Compound & Symmetry & Case & Theory & Remark & Result \\
\hline
AlIr & Pm$\bar{3}$m, cubic & platinum diffusion by exchange with a vacancy, Ir-site substitutional–vacancy pair, vacancy also on the Ir site & optB86b-vdW on r2SCAN geometries & not checked against measurements; an upper bound; activation energies built on it missed their lab check & migration barrier in all three dimensions 4.43 eV; highest saddle-point energy for solute jumps, relative to the most stable solute–vacancy pair 3.36 eV \\
Ta$_4$N$_5$ & I4/m, tetragonal & diffusion of interstitial cadmium & optB86b-vdW on r2SCAN geometries & not checked against measurements; a lower path may be missing & energy barrier for migration parallel to [001] 4.10 eV; upper bound on the 3D migration barrier 5.17 eV; formation energy of the highest transition state for Cd migration, referenced to bulk Cd 8.41 eV \\